Relaxed structures from a DFT study of an O vacancy near the interface of Al2O3 on As-terminated GaAs(001)

They can include metastable forms and reference structures, such as a clean host or a free molecule. Learned potentials proposed many of the starting structures, and made any amorphous part.

A periodic cell (Al56As56Ga48H4O77), relaxed in r2SCAN:
241
Lattice="11.3358 0 0 0 11.3358 0 -0.0883 -0.3394 31.3893" pbc="T T T"
As 9.628 3.474 0.056
As 3.635 3.528 0.274
As 1.127 6.536 0.271
As 7.547 7.333 0.291
As 0.873 0.407 0.384
H 0.065 5.48 0.529
As 10.334 10.02 0.56
As 4.86 10.159 0.732
As 6.572 0.592 0.915
Ga 8.597 5.305 1.398
Ga 11.178 2.536 1.628
Ga 5.394 2.687 1.75
Ga 2.719 5.285 1.692
Ga 0.054 8.082 1.815
Ga 5.91 8.199 1.875
Ga 2.769 11.031 1.885
Ga 8.591 10.952 2.079
As 7.089 3.99 2.99
As 4.257 6.753 3.039
As 9.858 6.695 3.119
As 1.333 3.866 3.152
As 1.461 9.497 3.248
As 4.14 1.179 3.277
As 9.954 1.176 3.289
As 7.16 9.552 3.448
Ga 5.671 5.345 4.49
Ga 8.432 2.594 4.567
Ga 11.291 5.311 4.557
Ga 2.894 8.089 4.611
Ga 0.025 10.989 4.628
Ga 2.733 2.561 4.678
Ga 8.568 8.06 4.713
Ga 5.625 11.056 4.656
As 7.074 1.139 6.011
As 9.876 3.943 6.021
As 4.25 3.969 5.984
As 1.42 6.7 5.987
As 7.05 6.698 6.036
As 4.239 9.579 6.027
As 9.96 9.564 6.043
As 1.398 1.073 6.069
Ga 5.649 2.545 7.418
Ga 11.295 2.502 7.436
Ga 2.837 5.339 7.443
Ga 0.046 8.145 7.426
Ga 5.671 8.176 7.434
Ga 8.505 11.014 7.41
Ga 8.48 5.326 7.469
Ga 2.834 10.996 7.468
As 4.267 1.107 8.839
As 1.407 3.91 8.839
As 9.93 6.76 8.832
As 7.097 9.596 8.834
As 9.903 1.082 8.856
As 7.065 3.915 8.868
As 4.245 6.775 8.85
As 1.422 9.56 8.858
Ga 2.838 2.507 10.263
Ga 8.489 2.501 10.275
Ga -0.01 5.333 10.256
Ga 5.673 5.371 10.26
Ga 2.834 8.171 10.291
Ga 8.522 8.177 10.253
Ga -0.012 10.971 10.254
Ga 5.701 11.04 10.256
As 1.417 1.053 11.631
As 4.264 9.627 11.643
As 7.128 1.079 11.715
As 4.259 3.965 11.656
As 9.87 3.961 11.671
As 1.413 6.726 11.685
As 7.119 6.76 11.677
As 9.904 9.578 11.701
Ga 11.287 2.47 12.97
Ga 5.73 2.592 13.045
Ga 5.712 8.234 13.019
Ga 2.84 5.333 13.129
Ga 11.294 8.108 13.086
Ga 2.861 11.027 13.09
Ga 8.48 5.354 13.192
Ga 8.538 10.997 13.188
As 4.293 1.219 14.4
As 1.387 3.793 14.387
As 1.424 9.515 14.428
As 10.001 1.12 14.516
As 4.348 6.827 14.451
As 7.074 3.916 14.623
As 9.934 6.743 14.63
As 7.052 9.558 14.557
Ga 5.701 -0.148 15.823
Ga 2.845 2.516 15.917
Ga 11.272 5.061 15.876
Ga 2.893 8.195 15.867
Ga 0.194 11.021 15.884
Ga 8.564 2.475 16.037
Ga 5.537 5.319 15.987
Ga 8.517 8.208 16.066
As 1.97 6.1 16.942
As 9.539 10.208 16.998
As 3.773 10.234 17.094
As 1.951 0.647 17.357
As 3.731 4.362 17.38
As 7.045 1.083 17.467
As 10.17 3.617 17.473
As 7.088 6.667 17.501
H 5.949 2.176 17.609
H 1.543 6.39 18.353
Al 8.774 5.246 18.587
Al 9.785 9.765 19.238
Al 4.454 10.225 19.411
O 9.809 6.147 19.724
Al 6.371 7.329 19.735
O 5.346 8.781 19.972
O 5.334 0.345 20.088
O 8.211 4.353 20.139
O 10.762 8.573 20.083
O 8.251 10.061 20.079
O 2.064 7.405 20.222
O 2.683 1.936 20.268
Al 1.226 9.176 20.333
O 3.042 9.612 20.276
Al 7.206 0.114 20.358
Al 1.332 0.581 20.396
O 5.436 3.312 20.425
O 4.955 6.376 20.407
O 8.164 1.609 20.528
O 0.193 1.978 20.536
Al 4.409 1.836 20.567
Al 3.801 7.898 20.575
O 0.338 4.594 20.658
Al 7.201 3.111 20.787
Al 1.537 5.863 20.842
O 7.737 7.633 20.817
O 2.801 4.608 20.854
Al 9.894 4.742 20.94
Al 1.509 3.231 20.963
Al 9.561 7.404 20.988
Al 4.539 4.803 21.129
Al 9.915 1.641 21.174
Al 7.762 9.148 21.848
O 10.159 0.182 22.042
O 9.678 3.216 22.043
O 0.967 9.082 22.146
O 7.175 10.864 22.14
O 9.716 6.006 22.212
O 1.746 0.644 22.289
O 4.391 1.706 22.343
O 9.466 8.798 22.282
O 3.693 7.789 22.371
Al 10.787 9.973 22.496
O 6.996 2.911 22.579
O 1.284 6.352 22.554
O 4.844 4.57 22.847
O 1.408 3.411 22.936
Al 3.377 0.412 23.024
Al 2.015 7.93 22.965
O 4.154 10.284 23.104
O 6.617 8.478 23.175
Al 4.872 8.782 23.262
Al 5.431 2.638 23.425
Al 8.564 3.012 23.39
Al 1.289 1.766 23.618
Al 1.279 5.038 23.735
Al 7.488 0.163 23.757
Al 9.502 5.881 23.932
O 8.706 1.44 24.098
O 11.109 10.353 24.233
O 6.041 0.95 24.398
O 8.481 4.43 24.395
O 2.717 1.132 24.518
O 8.694 7.324 24.5
Al 4.574 5.056 24.589
O 2.736 5.57 24.613
O 2.007 8.481 24.642
O 11.26 1.713 24.696
O 11.069 5.341 24.684
O 8.611 10.382 24.655
Al 9.972 0.355 24.813
Al 6.676 7.624 24.825
O 4.913 3.316 24.938
O 4.864 8.178 24.93
O 6.264 5.891 25.034
Al 9.056 8.815 25.377
Al 0.741 9.497 25.397
Al 7.481 4.856 25.848
Al 3.451 8.991 25.79
Al 5.606 0.35 26.017
O 4.239 10.571 26.009
Al 2.846 0.531 26.196
O 7.499 8.484 26.279
O 10.69 8.728 26.301
Al 2.714 6.012 26.394
O 1.87 10.346 26.377
Al -0.023 1.966 26.488
O 4.14 5.03 26.509
Al 10.803 5.104 26.51
O 10.238 0.514 26.622
O 8.969 5.591 26.624
Al 4.71 3.371 26.718
O 4.453 1.51 26.847
O 1.708 1.859 26.855
O 6.989 0.061 26.959
O 10.595 3.454 27.005
O 6.535 3.796 26.967
O 1.118 5.596 26.983
O 3.123 7.678 26.96
Al 7.665 8.381 28.003
Al 11.083 8.673 28.129
Al 10.307 0.299 28.396
O 3.719 3.138 28.435
Al 8.812 5.639 28.403
O 7.396 6.712 28.495
Al 1.764 2.373 28.597
O 9.365 8.593 28.626
Al 6.925 0.128 28.677
O 11.205 1.765 28.748
Al 6.792 3.558 28.745
O 10.531 5.508 28.684
O 1.017 7.617 28.692
O 0.183 10.324 28.692
Al 4.434 1.384 28.759
Al 2.944 7.705 28.758
O 8.458 4.009 28.897
Al 1.03 5.739 28.919
O 5.129 -0.248 29.001
O 6.216 1.923 29.014
O 2.66 0.875 29.09
Al 10.542 3.533 29.096
O 2.896 5.895 29.072
O 8.767 -0.024 29.191
O 1.059 3.894 29.166
O 7.054 9.504 29.241
O 4.827 7.769 29.284
O 5.642 4.846 29.4
O 2.942 9.418 29.379
Al 3.884 4.487 29.636
Al 1.751 10.73 29.575
Al 6.087 6.553 29.746
Al 4.771 9.527 29.732
Al 8.739 9.663 30.014
H 6.854 0.424 30.848

A periodic cell (Al56As56Ga48H4O77), relaxed in r2SCAN:
241
Lattice="11.3358 0 0 0 11.3358 0 -0.0883 -0.3394 31.3893" pbc="T T T"
As 9.624 3.471 0.042
As 3.633 3.53 0.259
As 1.121 6.534 0.261
As 7.535 7.311 0.299
As 0.868 0.403 0.369
H 0.055 5.478 0.502
As 10.322 10.023 0.547
As 4.851 10.155 0.725
As 6.561 0.589 0.909
Ga 8.576 5.286 1.394
Ga 11.161 2.524 1.621
Ga 5.378 2.68 1.747
Ga 2.703 5.276 1.686
Ga 0.036 8.071 1.807
Ga 5.893 8.183 1.869
Ga 2.753 11.022 1.879
Ga 8.574 10.943 2.074
As 7.071 3.977 2.997
As 4.234 6.744 3.043
As 1.315 3.855 3.149
As 9.839 6.683 3.117
As 1.439 9.489 3.245
As 4.122 1.169 3.277
As 9.935 1.166 3.289
As 7.14 9.541 3.444
Ga 5.648 5.333 4.493
Ga 8.409 2.578 4.574
Ga 11.27 5.299 4.557
Ga 2.867 8.076 4.614
Ga 0.001 10.976 4.63
Ga 2.711 2.547 4.679
Ga 8.546 8.048 4.712
Ga 5.603 11.042 4.658
As 7.049 1.124 6.022
As 9.852 3.931 6.027
As 4.224 3.956 5.992
As 1.393 6.688 5.996
As 7.025 6.687 6.041
As 4.212 9.566 6.033
As 9.935 9.552 6.05
As 1.371 1.06 6.075
Ga 5.62 2.529 7.428
Ga 11.265 2.485 7.446
Ga 0.015 8.13 7.437
Ga 5.641 8.159 7.443
Ga 8.477 10.996 7.423
Ga 2.808 5.323 7.453
Ga 8.451 5.31 7.475
Ga 2.804 10.98 7.475
As 9.895 6.745 8.846
As 7.063 9.579 8.85
As 4.233 1.091 8.852
As 9.872 1.067 8.873
As 1.375 3.893 8.852
As 7.034 3.901 8.881
As 4.216 6.758 8.866
As 1.392 9.545 8.873
Ga 2.802 2.487 10.28
Ga 8.452 2.484 10.293
Ga 11.289 5.314 10.267
Ga 5.639 5.351 10.281
Ga 2.804 8.154 10.308
Ga 8.481 8.155 10.272
Ga 5.662 11.022 10.271
Ga 11.291 10.952 10.273
As 1.384 1.034 11.658
As 7.08 1.066 11.734
As 4.222 3.942 11.681
As 9.834 3.944 11.691
As 1.377 6.706 11.697
As 7.077 6.74 11.709
As 4.232 9.611 11.67
As 9.863 9.56 11.717
Ga 11.244 2.448 12.993
Ga 5.681 2.567 13.082
Ga 2.795 5.311 13.144
Ga 11.256 8.086 13.096
Ga 5.675 8.219 13.057
Ga 2.825 11.005 13.122
Ga 8.442 5.33 13.22
Ga 8.486 10.98 13.199
As 1.351 3.768 14.414
As 1.371 9.497 14.446
As 9.948 1.093 14.527
As 4.255 1.19 14.46
As 4.284 6.812 14.48
As 9.899 6.727 14.646
As 7.026 9.54 14.595
As 7.029 3.89 14.662
Ga 11.223 5.037 15.886
Ga 2.823 8.179 15.9
Ga 0.093 10.969 15.898
Ga 5.657 11.138 15.883
Ga 2.792 2.494 15.967
Ga 5.482 5.309 16.005
Ga 8.53 2.435 16.064
Ga 8.527 8.222 16.101
As 1.915 6.064 16.993
As 9.563 10.13 17.133
As 3.697 10.203 17.134
As 1.851 0.614 17.375
As 3.695 4.341 17.419
As 7.038 1.022 17.524
As 10.124 3.597 17.486
As 7.047 6.685 17.485
H 5.938 2.108 17.699
H 1.43 6.29 18.413
Al 8.716 5.232 18.573
Al 10.096 9.963 19.414
Al 4.26 10.266 19.476
O 9.766 6.138 19.675
Al 6.393 7.393 19.7
O 10.889 8.423 20.003
O 5.074 8.735 19.998
O 5.318 0.293 20.076
O 8.197 4.357 20.137
O 8.42 10.138 20.122
O 2.732 1.989 20.235
O 2.225 7.506 20.224
O 2.601 10.308 20.185
Al 7.27 0.127 20.268
Al 1.474 0.557 20.343
O 5.482 3.256 20.405
O 5.122 6.263 20.435
Al 1.2 9.107 20.365
O 8.245 1.606 20.541
Al 4.446 1.8 20.554
O 0.26 1.944 20.572
O 0.36 4.623 20.604
Al 3.938 7.563 20.686
Al 7.251 3.081 20.794
O 2.843 4.685 20.797
Al 1.547 5.912 20.764
O 7.739 7.746 20.774
Al 1.538 3.256 20.92
Al 9.896 4.758 20.905
Al 9.583 7.438 20.905
Al 4.593 4.702 21.117
Al 9.986 1.625 21.239
Al 7.857 9.237 21.842
O 9.704 3.247 22.035
O 7.197 10.919 22.107
O 1.773 0.629 22.248
O 9.733 6.053 22.155
O 9.572 8.868 22.194
O 1.048 9.089 22.151
O 4.403 1.7 22.327
O 3.757 7.728 22.421
O 10.167 0.363 22.451
O 1.318 6.379 22.487
Al 10.887 10.064 22.46
O 7.014 2.913 22.574
O 4.851 4.534 22.836
O 1.472 3.44 22.87
Al 3.397 0.393 22.993
Al 2.063 7.927 22.994
O 4.144 10.247 22.955
O 6.676 8.519 23.154
Al 4.936 8.807 23.257
Al 5.451 2.611 23.426
Al 8.581 3.055 23.388
Al 1.333 1.79 23.546
Al 7.51 0.219 23.735
Al 1.309 5.06 23.677
Al 9.532 5.932 23.879
O 8.649 1.535 24.197
O 11.186 10.315 24.226
O 6.02 0.944 24.356
O 8.5 4.498 24.352
O 2.732 1.123 24.477
O 8.743 7.38 24.459
Al 10.037 0.403 24.572
O -0.037 1.784 24.604
Al 4.6 5.057 24.571
O 11.1 5.371 24.626
O 2.757 5.602 24.569
O 8.65 10.411 24.564
O 2.053 8.481 24.657
Al 6.737 7.657 24.806
O 4.944 3.318 24.931
O 4.921 8.225 24.925
O 6.288 5.923 25.006
Al 9.109 8.878 25.341
Al 0.78 9.499 25.42
Al 7.504 4.883 25.821
Al 3.489 8.998 25.794
O 4.255 10.591 25.935
Al 5.615 0.365 25.986
Al 2.858 0.543 26.166
O 7.56 8.515 26.259
O 10.721 8.731 26.299
Al -0.014 1.986 26.386
Al 2.728 6.029 26.361
O 1.916 10.343 26.395
O 10.294 0.518 26.505
O 4.147 5.039 26.471
Al 10.823 5.118 26.456
O 8.995 5.616 26.597
Al 4.728 3.384 26.708
O 4.459 1.514 26.822
O 1.71 1.867 26.809
O 6.992 0.06 26.921
O 10.618 3.468 26.946
O 6.556 3.825 26.944
O 1.131 5.615 26.949
O 3.161 7.679 26.953
Al 7.7 8.394 27.986
Al 11.105 8.675 28.118
Al 10.325 0.314 28.278
O 3.755 3.15 28.408
Al 8.835 5.651 28.377
O 7.417 6.726 28.479
Al 6.939 0.135 28.638
Al 1.729 2.361 28.556
O 9.393 8.596 28.62
Al 4.441 1.394 28.733
O 11.201 1.773 28.714
Al 6.814 3.566 28.719
O 10.548 5.512 28.672
O 1.04 7.618 28.678
Al 2.962 7.705 28.749
O 0.19 10.337 28.657
O 8.485 4.013 28.862
Al 1.045 5.737 28.892
O 5.137 -0.242 28.979
O 6.234 1.927 28.978
O 8.796 0.005 29.112
O 2.66 0.888 29.059
Al 10.542 3.539 29.068
O 1.066 3.895 29.134
O 2.91 5.894 29.06
O 7.093 9.528 29.218
O 4.842 7.784 29.276
O 5.662 4.852 29.38
O 2.945 9.426 29.363
Al 1.752 10.741 29.547
Al 3.904 4.486 29.62
Al 6.104 6.562 29.731
Al 4.765 9.542 29.724
Al 8.784 9.718 29.962
H 6.851 0.416 30.841

A periodic cell (Al56As56Ga48H4O77, charge +1, net moment 1 μB), relaxed in r2SCAN:
241
Lattice="11.3358 0 0 0 11.3358 0 -0.0883 -0.3394 31.3893" pbc="T T T"
As 9.624 3.464 0.05
As 3.634 3.521 0.274
As 1.12 6.526 0.275
As 7.54 7.311 0.313
As 0.871 0.403 0.383
H 0.055 5.471 0.52
As 10.328 10.021 0.563
As 4.856 10.154 0.739
As 6.567 0.587 0.922
Ga 8.583 5.283 1.401
Ga 11.165 2.52 1.627
Ga 2.706 5.271 1.696
Ga 5.383 2.677 1.758
Ga 0.041 8.069 1.817
Ga 5.897 8.182 1.881
Ga 2.758 11.021 1.889
Ga 8.579 10.94 2.086
As 7.076 3.974 3.005
As 4.239 6.74 3.051
As 9.843 6.679 3.125
As 1.318 3.851 3.158
As 4.126 1.167 3.287
As 9.94 1.164 3.299
As 1.444 9.486 3.253
As 7.145 9.539 3.456
Ga 5.653 5.329 4.496
Ga 8.414 2.576 4.576
Ga 11.274 5.296 4.56
Ga 2.872 8.074 4.617
Ga 0.007 10.972 4.633
Ga 2.715 2.545 4.684
Ga 8.551 8.044 4.717
Ga 5.607 11.04 4.663
As 7.054 1.122 6.027
As 9.857 3.928 6.032
As 4.229 3.953 5.999
As 1.398 6.685 6.001
As 7.03 6.683 6.046
As 4.216 9.564 6.038
As 1.376 1.057 6.081
As 9.943 9.546 6.056
Ga 5.625 2.527 7.428
Ga 11.27 2.484 7.443
Ga 0.023 8.124 7.441
Ga 5.646 8.157 7.439
Ga 8.484 10.992 7.416
Ga 2.813 5.321 7.452
Ga 8.455 5.307 7.474
Ga 2.809 10.978 7.474
As 7.071 9.576 8.846
As 4.237 1.089 8.856
As 9.877 1.063 8.87
As 1.38 3.89 8.854
As 7.038 3.899 8.885
As 9.901 6.736 8.854
As 4.221 6.757 8.867
As 1.4 9.543 8.879
Ga 2.807 2.489 10.275
Ga 8.458 2.477 10.282
Ga 5.64 5.35 10.274
Ga 11.294 5.302 10.27
Ga 2.813 8.152 10.306
Ga 8.484 8.15 10.262
Ga 5.672 11.018 10.259
Ga 11.297 10.954 10.263
As 1.391 1.029 11.656
As 7.082 1.067 11.732
As 4.226 3.943 11.681
As 9.841 3.918 11.702
As 1.382 6.704 11.697
As 7.085 6.735 11.706
As 4.255 9.605 11.672
As 9.866 9.559 11.708
Ga 11.265 2.434 13.005
Ga 5.685 2.569 13.075
Ga 2.799 5.313 13.138
Ga 11.257 8.09 13.08
Ga 5.684 8.202 13.059
Ga 2.852 11.014 13.099
Ga 8.438 5.31 13.199
Ga 8.489 10.971 13.173
As 1.349 3.78 14.419
As 1.4 9.497 14.412
As 9.915 1.086 14.538
As 4.249 1.207 14.457
As 4.286 6.814 14.485
As 9.898 6.711 14.617
As 7.015 9.575 14.598
As 7.023 3.895 14.662
Ga 0.169 11.038 15.822
Ga 5.632 -0.172 15.891
Ga 11.22 5.044 15.891
Ga 2.831 8.19 15.9
Ga 2.791 2.516 15.964
Ga 5.469 5.305 16.008
Ga 8.44 8.141 16.027
Ga 8.528 2.467 16.064
As 1.908 6.083 16.995
As 9.932 9.734 17.112
As 3.694 10.216 17.15
As 1.857 0.636 17.38
As 3.679 4.359 17.431
As 7.088 0.988 17.502
As 10.126 3.603 17.494
As 7.033 6.671 17.505
H 6.067 2.098 17.77
H 1.426 6.319 18.412
Al 8.725 5.238 18.595
Al 10.118 10.035 19.497
Al 4.254 10.279 19.5
O 9.771 6.155 19.689
Al 6.385 7.41 19.719
O 10.892 8.456 20.014
O 5.062 8.743 20.01
O 5.33 0.306 20.085
O 8.426 10.169 20.081
O 8.203 4.368 20.153
O 2.224 7.504 20.242
O 2.578 10.323 20.187
Al 7.271 0.129 20.318
O 2.736 1.993 20.253
Al 1.476 0.577 20.383
O 5.486 3.267 20.42
Al 1.211 9.094 20.39
O 5.124 6.273 20.454
O 8.237 1.616 20.552
Al 4.452 1.811 20.581
O 0.263 1.958 20.591
O 0.361 4.632 20.624
Al 3.937 7.567 20.712
Al 7.255 3.096 20.821
O 2.847 4.691 20.821
Al 1.55 5.913 20.8
O 7.737 7.771 20.782
Al 9.898 4.773 20.933
Al 9.584 7.455 20.916
Al 1.54 3.265 20.951
Al 4.599 4.711 21.145
Al 9.987 1.636 21.258
Al 7.843 9.217 21.899
O 9.7 3.256 22.051
O 7.215 10.91 22.125
O 9.727 6.072 22.172
O 9.57 8.882 22.198
O 1.042 9.099 22.17
O 1.773 0.635 22.269
O 4.405 1.711 22.348
O 3.746 7.736 22.444
O 10.174 0.362 22.451
O 1.312 6.386 22.514
Al 10.882 10.068 22.512
O 7.018 2.917 22.596
O 1.469 3.445 22.894
O 4.857 4.546 22.859
O 4.162 10.26 22.92
Al 3.401 0.399 23.016
Al 2.055 7.932 23.026
O 6.665 8.516 23.179
Al 4.924 8.817 23.284
Al 8.585 3.061 23.415
Al 5.457 2.611 23.454
Al 1.329 1.794 23.579
Al 1.306 5.066 23.71
Al 7.519 0.22 23.762
Al 9.528 5.943 23.903
O 8.657 1.535 24.212
O 11.189 10.328 24.261
O 6.025 0.946 24.37
O 8.496 4.507 24.37
O 2.733 1.122 24.497
O 8.741 7.394 24.474
Al 10.037 0.409 24.632
O -0.037 1.786 24.64
Al 4.598 5.061 24.598
O 11.095 5.38 24.647
O 2.757 5.614 24.591
O 8.654 10.408 24.585
O 2.048 8.497 24.681
Al 6.725 7.661 24.84
O 4.912 8.236 24.948
O 4.939 3.32 24.95
O 6.284 5.929 25.031
Al 9.103 8.877 25.38
Al 0.778 9.507 25.46
Al 7.503 4.889 25.846
Al 3.482 9.01 25.83
O 4.258 10.6 25.935
Al 5.619 0.371 26.006
Al 2.863 0.552 26.191
O 7.551 8.517 26.285
O 10.717 8.735 26.328
Al -0.014 1.988 26.434
Al 2.729 6.032 26.39
O 1.928 10.345 26.426
O 10.29 0.515 26.532
O 4.148 5.04 26.49
Al 10.82 5.128 26.485
O 8.991 5.627 26.615
Al 4.727 3.386 26.73
O 4.462 1.517 26.842
O 1.719 1.876 26.825
O 6.999 0.064 26.936
O 10.609 3.477 26.963
O 6.555 3.826 26.962
O 1.131 5.618 26.968
O 3.159 7.683 26.977
Al 7.691 8.392 28.013
Al 11.099 8.671 28.152
Al 10.323 0.309 28.308
O 3.744 3.15 28.427
Al 8.833 5.656 28.398
O 7.41 6.723 28.495
Al 1.75 2.373 28.573
O 9.386 8.593 28.645
Al 6.94 0.137 28.655
O 11.204 1.776 28.707
Al 6.816 3.567 28.739
O 10.548 5.517 28.681
O 1.04 7.618 28.703
O 0.19 10.335 28.678
Al 4.443 1.394 28.757
Al 2.963 7.706 28.776
O 8.485 4.017 28.878
Al 1.045 5.739 28.917
O 5.139 -0.242 28.988
O 6.233 1.929 28.996
O 8.793 0.001 29.135
O 2.663 0.888 29.074
Al 10.542 3.54 29.078
O 2.911 5.893 29.076
O 1.064 3.896 29.15
O 7.084 9.528 29.241
O 4.842 7.781 29.296
O 5.66 4.849 29.4
O 2.951 9.428 29.381
Al 3.902 4.486 29.641
Al 1.756 10.741 29.563
Al 4.774 9.541 29.74
Al 6.101 6.558 29.751
Al 8.775 9.714 29.991
H 6.854 0.417 30.855

A periodic cell (Al56As56Ga48H4O77, charge +1, net moment 1 μB), relaxed in r2SCAN:
241
Lattice="11.3358 0 0 0 11.3358 0 -0.0883 -0.3394 31.3893" pbc="T T T"
As 9.63 3.478 0.043
As 3.634 3.529 0.262
As 1.122 6.537 0.257
As 7.544 7.33 0.297
As 0.87 0.407 0.378
H 0.057 5.481 0.502
As 10.333 10.02 0.56
As 4.852 10.16 0.727
As 6.564 0.59 0.914
Ga 8.587 5.3 1.397
Ga 11.165 2.534 1.629
Ga 2.706 5.281 1.685
Ga 5.382 2.683 1.752
Ga 0.046 8.074 1.812
Ga 5.896 8.193 1.873
Ga 2.758 11.026 1.886
Ga 8.579 10.946 2.079
As 7.075 3.986 2.993
As 4.238 6.749 3.039
As 9.845 6.689 3.119
As 1.32 3.863 3.15
As 1.444 9.493 3.249
As 4.125 1.175 3.28
As 9.937 1.173 3.29
As 7.143 9.547 3.448
Ga 5.65 5.339 4.491
Ga 8.411 2.586 4.572
Ga 11.273 5.304 4.56
Ga 2.872 8.081 4.614
Ga 0.003 10.982 4.63
Ga 2.712 2.554 4.68
Ga 8.547 8.053 4.713
Ga 5.605 11.048 4.66
As 7.05 1.132 6.02
As 9.853 3.937 6.027
As 4.226 3.963 5.99
As 1.395 6.695 5.996
As 7.026 6.693 6.04
As 4.214 9.572 6.034
As 9.935 9.559 6.048
As 1.372 1.068 6.076
Ga 5.619 2.536 7.424
Ga 11.264 2.492 7.444
Ga 2.808 5.329 7.45
Ga 0.014 8.137 7.432
Ga 5.642 8.165 7.441
Ga 8.476 11.004 7.418
Ga 8.451 5.317 7.473
Ga 2.804 10.987 7.472
As 4.232 1.099 8.85
As 9.894 6.754 8.845
As 7.062 9.588 8.848
As 9.869 1.074 8.871
As 1.374 3.901 8.851
As 7.033 3.907 8.879
As 4.215 6.765 8.864
As 1.389 9.553 8.87
Ga 2.8 2.495 10.274
Ga 8.449 2.49 10.286
Ga 11.288 5.323 10.261
Ga 5.636 5.356 10.273
Ga 2.799 8.16 10.299
Ga 8.479 8.164 10.266
Ga 5.661 11.029 10.264
Ga 11.287 10.96 10.265
As 1.379 1.041 11.652
As 7.075 1.075 11.734
As 4.219 3.95 11.68
As 9.832 3.951 11.685
As 1.374 6.715 11.698
As 7.073 6.746 11.702
As 4.223 9.619 11.662
As 9.859 9.57 11.716
Ga 11.246 2.461 12.982
Ga 5.659 8.219 13.037
Ga 5.674 2.574 13.078
Ga 2.792 5.319 13.139
Ga 11.251 8.097 13.089
Ga 2.819 11.014 13.11
Ga 8.436 5.333 13.203
Ga 8.486 10.992 13.191
As 1.35 3.775 14.416
As 1.372 9.505 14.446
As 9.944 1.119 14.525
As 4.239 1.198 14.459
As 4.28 6.819 14.483
As 9.899 6.722 14.635
As 7.003 9.551 14.572
As 7.025 3.901 14.656
Ga 11.224 5.04 15.885
Ga 2.818 8.182 15.899
Ga 0.115 11.005 15.877
Ga 5.647 11.15 15.87
Ga 2.797 2.514 15.971
Ga 5.476 5.307 15.997
Ga 8.486 8.195 16.042
Ga 8.516 2.459 16.064
As 1.912 6.068 17
As 9.495 10.179 17.003
As 3.694 10.206 17.138
As 1.854 0.619 17.397
As 3.695 4.353 17.429
As 7.014 1.039 17.51
As 10.122 3.608 17.495
As 7.053 6.683 17.487
H 5.915 2.123 17.694
H 1.416 6.274 18.421
Al 8.747 5.265 18.582
Al 9.841 9.814 19.245
Al 4.261 10.271 19.47
O 9.805 6.174 19.701
Al 6.376 7.386 19.688
O 10.815 8.551 20.046
O 5.063 8.738 19.999
O 5.322 0.292 20.085
O 8.229 4.377 20.144
O 8.276 10.048 20.061
O 2.802 2.043 20.238
O 2.199 7.517 20.218
O 2.588 10.328 20.194
Al 7.242 0.124 20.264
Al 1.596 0.641 20.315
Al 1.204 9.1 20.332
O 5.514 3.278 20.407
O 5.105 6.269 20.43
O 8.237 1.602 20.479
O 0.32 1.957 20.48
Al 4.501 1.818 20.57
O 0.374 4.625 20.607
Al 3.925 7.566 20.679
Al 7.28 3.092 20.78
O 2.852 4.705 20.831
Al 1.548 5.914 20.777
O 7.707 7.684 20.8
Al 1.561 3.274 20.936
Al 9.92 4.751 20.907
Al 9.539 7.406 20.973
Al 10.015 1.629 21.09
Al 4.609 4.71 21.13
Al 7.79 9.191 21.842
O 10.229 0.166 21.962
O 9.747 3.201 21.985
O 0.997 9.11 22.119
O 7.21 10.898 22.101
O 1.802 0.685 22.228
O 9.723 6.01 22.186
O 9.495 8.8 22.244
O 4.452 1.7 22.339
O 3.722 7.75 22.407
O 1.294 6.394 22.492
Al 10.802 9.978 22.509
O 7.059 2.889 22.563
O 4.883 4.528 22.841
O 1.446 3.442 22.889
Al 3.41 0.42 23
Al 2.032 7.95 22.978
O 4.135 10.261 22.964
O 6.642 8.511 23.166
Al 4.903 8.808 23.268
Al 5.499 2.613 23.436
Al 8.64 3.009 23.352
Al 1.32 1.787 23.575
Al 7.534 0.175 23.725
Al 1.302 5.072 23.694
Al 9.521 5.894 23.917
O 8.764 1.436 24.062
O 11.154 10.371 24.221
O 6.087 0.948 24.38
O 8.516 4.427 24.359
O 2.737 1.132 24.484
O 8.716 7.345 24.474
Al 4.602 5.042 24.577
O 2.764 5.603 24.565
O 2.022 8.502 24.636
O 8.653 10.382 24.624
O -0.035 1.725 24.665
O 11.099 5.37 24.65
Al 10.011 0.366 24.811
Al 6.702 7.634 24.819
O 4.958 3.305 24.934
O 4.889 8.206 24.925
O 6.29 5.896 25.003
Al 9.075 8.822 25.382
Al 0.764 9.518 25.41
Al 7.505 4.85 25.82
Al 3.47 9.013 25.799
O 4.273 10.593 25.935
Al 5.644 0.362 26.007
Al 2.881 0.552 26.174
O 7.522 8.49 26.273
O 10.711 8.745 26.294
Al 2.739 6.027 26.365
O 1.922 10.351 26.371
Al 0.014 1.983 26.467
O 4.154 5.028 26.467
Al 10.83 5.12 26.496
O 10.281 0.521 26.602
O 8.985 5.602 26.586
Al 4.736 3.376 26.716
O 4.478 1.511 26.834
O 1.742 1.871 26.834
O 7.023 0.063 26.946
O 3.151 7.685 26.946
O 10.616 3.465 26.96
O 6.56 3.807 26.954
O 1.15 5.606 26.952
Al 7.682 8.389 28.003
Al 11.103 8.679 28.132
Al 10.334 0.311 28.382
O 3.746 3.147 28.419
Al 8.832 5.647 28.37
O 7.418 6.718 28.484
Al 1.786 2.383 28.584
O 10.555 5.523 28.629
O 9.385 8.602 28.616
Al 6.949 0.134 28.667
O 11.228 1.781 28.717
Al 6.821 3.564 28.736
O 1.043 7.621 28.674
Al 2.971 7.708 28.749
O 0.208 10.333 28.676
Al 4.455 1.389 28.755
O 8.492 4.014 28.866
Al 1.056 5.746 28.9
O 5.148 -0.246 28.978
O 6.239 1.927 28.997
O 2.679 0.885 29.08
Al 10.555 3.542 29.084
O 1.073 3.906 29.142
O 2.921 5.899 29.057
O 8.794 -0.01 29.172
O 7.079 9.519 29.235
O 4.851 7.779 29.268
O 5.666 4.848 29.385
O 2.96 9.425 29.363
Al 3.908 4.491 29.633
Al 1.772 10.739 29.574
Al 6.107 6.557 29.74
Al 4.785 9.536 29.728
Al 8.764 9.682 30.004
H 6.849 0.422 30.846
